Computed values

Calculations on TiSSe in P63mc with r2SCAN yield a computed VBM–CBM gap of 0.00 eV.
Calculations on MgZnO2 (magnesium zinc oxide) in P-4m2, no. 115 with PBEsol yield an average volume per atom of 11.8 A^3/atom.